At the r2SCAN+rVV10 level, Xe(100) (Fm-3m) deposited on InGaAs2(100) (P-4m2) [zincblende (110)] shows a work of separation (WoS) of 0.131 J m-2, a minimum distance across the interface d_min of 3.95 angstrom and an interface dipole barrier of -0.179 eV. According to r2SCAN+rVV10, MoC(10-11) (P-6m2) deposited on Li3N(10-10) (P6/mmm), lattice match 2 (remark: this method failed a lab check: work of separation) has a work of separation (WoS) of 1.63 J m-2. At the r2SCAN+rVV10 with HSE06 band edges level, Ca3SnO(110) (Pm-3m) grown on InP(110) (F-43m) shows a valence band offset (film relative to the substrate) of 1.72 eV and a conduction band offset (film relative to the substrate) of 0.578 eV. According to DFT (r2SCAN), AuCu3-type LuGa3 has a ρ of 8.84 g/cm³, a decomposition energy ΔEd (compound minus competing phases) of -25 meV atom⁻¹, an atomisation energy per atom of 3.71 eV per atom and a D(EF) of 0.41 per eV per atom. At the r2SCAN+rVV10 level, F-43m InP(110) on P63/mmc BN(0001) shows a work of separation (WoS) of 0.248 J m-2, a minimum distance across the interface d_min of 3.40 angstrom and an interface dipole barrier of 0.287 eV. According to r2SCAN+rVV10, TlI(010) (Cmcm) deposited on MoTe2(0001) (P6_3/mmc) has a work of separation (WoS) of 0.294 J m-2, a minimum distance across the interface d_min of 3.64 angstrom and an interface dipole barrier of 0.0502 eV. According to r2SCAN+rVV10, R3m Ga3PO7(11-20) on P21/c Ag2SiS3(001) has a work of separation (WoS) of 0.709 J m-2, a minimum distance across the interface d_min of 2.21 angstrom and an interface dipole barrier of 1.31 eV. According to r2SCAN+rVV10 with HSE06 band edges, NaAlF4(010) (Cmcm) contacted by CoPt(100) (P4/mmm) (remark: this method failed a lab check: a barrier's change between two metals on one substrate) has an Ec − EF at the interface of 2.31 eV and an EF − Ev at the interface of 6.98 eV. According to HSE06+SOC, the Mg0.25Zn0.75Se–Ge heterointerface, pseudomorphic on Ge0.875Sn0.125(110) has a valence band offset (first layer relative to the second layer) of -1.81 eV, a computed Eg(first layer) of 2.47 eV and a computed Eg(second layer) of 0.335 eV. According to r2SCAN+rVV10 with HSE06 band edges, the 2D heterostructure HfSSe/W0.25Mo0.75Se2 (remark: this method failed a lab check: barrier for holes) has a valence band offset (bottom layer relative to the top layer) of 0.637 eV. At the r2SCAN+rVV10 with HSE06 band edges level, Mg3NF3(100) (Pm-3m) grown on PbTiO3(210) (P4mm) shows a valence band offset (film relative to the substrate) of -0.312 eV and a conduction band offset (film relative to the substrate) of 2.31 eV. At the r2SCAN+rVV10 level, P-3m1 Ge2As2Te5(0001) on Fm-3m PbS(111) shows a work of separation (WoS) of 0.343 J m-2, a minimum distance across the interface d_min of 3.44 angstrom and an interface dipole barrier of 0.434 eV. At the DFT (r2SCAN) level, SrLaN4 in P4/mmm, tetragonal shows an energy released on reaction with solid Cu of 0.00 eV per Cu atom and a first-step copper uptake by weight of starting material of 0.0 %. According to r2SCAN+rVV10 with HSE06 band edges, BiTaO4(010) (Pnna) contacted by Al(111) (Fm-3m) (remark: this method failed a lab check: a barrier's change between two metals on one substrate) has an Ec − EF at the interface of 1.55 eV and an EF − Ev at the interface of 2.67 eV. According to r2SCAN+rVV10, ScB12(100) (Fm-3m) deposited on ZnAl2Te4(100) (I-4) has a minimum distance across the interface d_min of 2.07 angstrom and an interface dipole barrier of -0.219 eV. At the r2SCAN+rVV10 with HSE06 band edges level, P-3m1 PtS2(0001) on P-31m SrSb2O6(11-20) shows a valence band offset (film relative to the substrate) of 2.68 eV and a conduction band offset (film relative to the substrate) of -0.979 eV.